First-principles data

1. monoclinic Ba3 F3 N1 [#11], europium substitutional on barium, 2e site (0.08, 0.25, 0.37), in equilibrium with the decomposition products of the host: r²SCAN with HSE06 band edges E_f(q = +2, E_F = E_VBM) -0.79 eV, E_f(q = +1, E_F = E_VBM) -0.52 eV, E_f(q = 0, E_F = E_VBM) 0.74 eV, E_f(q = -1, E_F = E_VBM) 3.35 eV
2. open-framework Si (Si24) [Cmcm], Ga on Si's site, site 8f at 0 0.43 0.16, in the growth that favours it most: r²SCAN with HSE06 band edges E_f(q = 0, E_F = E_VBM) 0.93 eV, E_f(q = -1, E_F = E_VBM) 0.96 eV
3. orthorhombic Ba2 Bi2 O7 [#74], bismuth antisite on the barium site, Wyckoff position 4a at (0, 0, 0), chemical potentials set by the host's decomposition phases: r²SCAN with HSE06 band edges (remark: further charges may be stable; Its formation energy is below zero at every Fermi level, so either the crystal takes up this defect in bulk, or a competing phase that would limit it isn't listed) E_f(q = +1, E_F = E_VBM) -1.69 eV, E_f(q = 0, E_F = E_VBM) -0.27 eV
4. BiSb3O9 [P21/m], Sn on Bi's site, in equilibrium with the phases into which the crystal would decompose: r²SCAN with HSE06 band edges E_f(q = +1, E_F = E_VBM) -0.31 eV
5. Ba3(PO4)2 [R-3m], Cl on O's site, site 6c at 0 0 0.33, in the growth that favours it most: r²SCAN with HSE06 band edges (remark: further charges may be stable) E_f(q = +1, E_F = E_VBM) -1.10 eV
6. rhombohedral F6 Ti1 Zn1 [#148], niobium substitutional on titanium, optimal growth conditions for forming the defect: r²SCAN with HSE06 band edges (remark: further charges may be stable) E_f(q = +1, E_F = E_VBM) -5.26 eV, E_f(q = 0, E_F = E_VBM) 0.26 eV
7. rutile SnO2 [#136], aluminum at an interstitial site, optimal growth conditions for forming the defect: r²SCAN with HSE06 band edges (remark: further charges may be stable) E_f(q = +1, E_F = E_VBM) 0.11 eV
8. triclinic Ca1 F6 Sn2 [#2], interstitial fluorine, optimal growth conditions for forming the defect: r²SCAN+rVV10 with HSE06 band edges E_f(q = +1, E_F = E_VBM) -1.07 eV